Simulation summary

Task: estimate the DFT-PBEsol result for the (110) surface of Ag2PdO2 in C2/m (5.6 Å film).
Answer: ionization potential 5.64 eV

Q: What does DFT-PBEsol give for a thin film exposing the (100) face of KCuO2 (with a thickness of about 9 Å)?
A: The conduction band minimum below the vacuum level is 3.31 eV.